Simulation summary

Task: estimate the DFT-PBEsol result for a (001)-oriented slab of Rh2B (thickness ≈ 8 Å, Pd substituted for the outermost Rh).
Answer: vacuum work function 4.9 eV

Q: What does rVV10 give for InGaSe3 (space group P2_1/m)?
A: The length of lattice vector a is 6.959 angstrom, the b is 3.967 angstrom and the c-axis length is 10.65 angstrom.

Q: What does DFT (LDA) give for the (110) surface plane of TiTaMo2 (space group P4mm) (11.1 Å slab) (remark: doubtful: it includes the strain energy of another functional's geometry)?
A: The E_surf is 2.7 J/m².

Q: What does r2SCAN+D4 give for Cs2AgCl7 (space group I4/mmm)?
A: The volume per atom is 31 Å^3/atom.

Q: What does DFT-PBEsol give for K4I3Cl (space group Pm-3m)?
A: The harmonic average of the effective mass of holes over crystal directions is 1.016 mₑ, the Hill-averaged shear modulus GH is 6.81 GPa, the E_VRH is 17.50 GPa, the highest zone-center phonon frequency of the computed cell is 128.6 cm-1, the enthalpy of mixing ΔH_mix from the Fm-3m end members KCl and KI is 33.78 meV atom⁻¹ and the Poisson's ratio (Hill) is 0.284.

Q: What does SevenNet-l3i5 (machine-learned potential) give for the (100) surface of Cs2ReFBr5 (space group I4mm) (14.9 Å film) (remark: not the ground state)?
A: The E_surf is 0.0 J/m².

Task: estimate the hybrid DFT (HSE06) result for Sr2Cu2SSeF2 (space group P4mm).
Answer: length of lattice vector a 4.016 angstrom, c-axis length 8.813 angstrom, density 5.273 g/cm3, mean nearest-neighbour distance 2.461 angstrom and S–neighbour distance averaged over the 4 closest atoms 2.418 angstrom

Task: estimate the r2SCAN+D3(BJ) result for a Ge substitutional on P in BaHfP2O8 (space group C2/m) (on 1 of 6 sublattice sites).
Answer: cell spin magnetic moment 1 μB and maximum atom-resolved spin moment 0.752 μB

Q: What does MS-B86bl give for a neutral Si antisite on the Sb site in Sc5Si2Sb (space group Fmmm) (32-site supercell)?
A: The N(E) within ~0.4 eV of EF is 1.106 states/eV per atom.

Task: estimate the SevenNet-0 (machine-learned potential) result for the (100) surface of Bi2CuO4 (space group I4/mmm) (5.9 Å film).
Answer: E_surf 0.7 J/m²

Q: What does DFT (r2SCAN) give for Nb2Ir2In (space group P4/mbm)?
A: The volume per atom is 17 Å^3/atom.

As measured, SiO2 (amorphous) has a mean surface energy of 0.26 J/m² (296 K, total surface energy, anhydrous, heat of solution).
Task: estimate the DFT (LDA) result for the (100) surface plane of stishovite (SiO2) (space group P4_2/mnm) (8.4 Å slab).
Answer: E_surf 1.6 J/m²

Q: What does DFT (r2SCAN) give for the (100) surface plane of Sc2ZrIn (space group I4/mmm) (8.8 Å slab)?
A: The N(E) within ~0.2 eV of EF is 1.682 states/eV per atom.

Task: estimate the v2-sregTM result for the (001) surface of Np2Se5 (space group P42/nmc) (15.5 Å film).
Answer: vacuum work function 4.3 eV

Q: What does DFT-PBEsol give for Nb6AlGaC2 (space group Amm2)?
A: The heat of formation is -0.5 eV atom⁻¹.

Q: What does DFT-PBEsol give for Sc4Pt2CuZn (space group R-3m)?
A: The volume per atom is 17 Å^3/atom.

Q: What does PET-OMat-S+D3(BJ) (machine-learned potential) give for a Na substitutional on Mo in molybdenite (MoS2) (space group P6_3/mmc) (on 1 of 18 sublattice sites)?
A: The substitutional energy is 4.8 eV.

Q: What does HISS give for the (100) surface of Al5P3Sb2 (space group Imm2) (8.1 Å film)?
A: The E_vac − E_VBM is 6.1 eV.

Q: What does r2SCAN+SOC give for Sc5Rh2Au (space group Fmmm)?
A: The N(E) within ~0.4 eV of EF is 0.837 states/eV per atom.

Q: What does DFT (r2SCAN) give for the (110) surface plane of Ru3RhAl4 (space group P4/mmm) (10.5 Å slab)?
A: The computed E_gap is 0.0 eV.

Task: estimate the hybrid DFT (HSE06) result for a neutral interstitial O atom in BaMg3La2 (space group P4/mmm) (24-atom host supercell, chemical potentials taken from the elemental phases) (remark: doubtful: it includes the strain energy of another functional's geometry).
Answer: energy of formation -4.9 eV

Q: What does OFR2 give for a neutral vacancy on the Ga sublattice (next to 2 N) in Ga5NAs4 (space group Imm2) (30-site supercell)?
A: The N(E) within ~0.4 eV of EF is 0.254 states/eV per atom.

Task: estimate the hybrid DFT (HSE06) result for a Pb substitutional on Ta (next to 4 N and 2 O) in TaNO (space group C2/m) (on 1 of 16 sublattice sites).
Answer: substitutional energy 8.9 eV

Q: What does DFT (LDA) give for Au substituting for Cu (site 2 of 2) in BaSrCu (space group P1) (1 in 12) (remark: doubtful: it includes the strain energy of another functional's geometry)?
A: The substitutional energy is -1.3 eV.